DFT results

We ran HSE06 on a vacant O site with NH introduced, near the interface of amorphous HfO2 on amorphous Al2O3 (0.1 Å deep in a-Al2O3, measured from interface 1) (remark: one site in one model; its depth differs with its charge) and found that its total spin magnetic moment (q = +3) is 1 μ_B and its largest atomic Hirshfeld spin population, on N, charge state +3 is 0.64 μ_B.
When interstitial Si near the interface of SiO2 on Si3N4 (2.4 Å into the amorphous Si3N4 from interface 1, bonded to 2 N + 1 O + 1 Si at charge +2, bonded to 2 N + 1 Si at charge -2) is calculated with HSE06 (remark: one site in one model), the total spin magnetic moment (q = +1) is 1 μ_B, the shortest interatomic distance from the Si atom to a bonded neighbour, N, charge state +1 is 1.667 angstrom, the q_IAO(Si), charge state +1 is 1.07 e and the largest atomic Hirshfeld spin population, on Si, charge state +1 is 0.51 μ_B.
We ran HSE06 on near-interface Ga vacancy in a pseudomorphic In0.5Ga0.5As/InP(001) heterostructure (5.2 Å deep in In0.5Ga0.5As, measured from interface 1, 4-fold coordinated by As) (remark: one site in one model; the defect moves or rebonds away from this site) and found that its total spin magnetic moment (q = +2) is 1 μ_B, its minimum As–As distance across the vacancy (q = +2) is 2.46 angstrom and its largest atomic Hirshfeld spin population, on In, charge state +2 is 0.21 μ_B.
We ran HSE06 on substitutional N on the Si site with added H near the Si3N4/Si(001) interface (Si side of interface 1, d = 4.3 Å) (remark: one site in one model; the passivant doesn't stay bonded at the defect) and found that its total spin magnetic moment (q = 0) is 0.00 μ_B.
We ran HSE06 on a Si dangling bond (backed by three Si, a centre of the Pb family) with B in place of the Si near the interface of Si4O5N2 on Si(001) (0.9 Å into the Si from interface 1) (remark: one site in one model) and found that its total spin magnetic moment (q = -1) is 1 μ_B, its shortest interatomic distance from the B atom to a bonded neighbour, Si, charge state -1 is 2.009 angstrom, its q_IAO(B), charge state -1 is -0.79 e and its largest atomic Hirshfeld spin population, on B, charge state -1 is 0.46 μ_B.
We ran HSE06+D3(BJ) on the V_O + 2F defect close to the a-HfO2/1L-MoS2 interface (1.1 Å deep in a-HfO2, measured from interface 1) (remark: one site in one model) and found that its total spin magnetic moment (q = 0) is 0.00 μ_B.
When near-interfacial O_i defect in an a-HfO2/a-SiO2 stack (amorphous HfO2 layer, 3.4 Å away from interface 2, bonded to 2 oxygen when the charge is +2 and to 4 hafnium when it is -2) is calculated with HSE06 (remark: one site in one model; its depth differs with its charge), the total spin magnetic moment (q = +1) is 1 μ_B, the nearest-neighbour distance of the O atom (O–O), q = +1 is 1.316 angstrom, the q_IAO(O), charge state +1 is -0.08 e and the largest atomic Hirshfeld spin population, on O, charge state +1 is 0.62 μ_B.
When near-interfacial O_i defect in an a-HfO2/a-In2O3 stack (charge-dependent bonding (+2: 1 Hf + 2 O, -2: 3 Hf), 0.3 Å within a-HfO2 from interface 2) is calculated with HSE06 (remark: one site in one model), the total spin magnetic moment (q = +1) is 1 μ_B, the nearest-neighbour distance of the O atom (O–O), q = +1 is 1.323 angstrom, the q_IAO(O), charge state +1 is -0.14 e and the largest atomic Hirshfeld spin population, on O, charge state +1 is 0.53 μ_B.